Calculations on outward H diffusion at the N-terminated (10-11) surface of ε-TaN (1.2 H atoms/nm², from its most stable site 2.15 to 4.3 Å deep to that up to 2.15 Å deep) with BEEF-vdW on rescaled rev-vdW-DF2 geometries (remark: not checked against measurements; the saddle leads to a state with a displaced host atom; not the effective barrier, as the route passes a lower minimum that would trap the atom) yield an E_TS − E_IS without zero-point energy of 0.98 eV.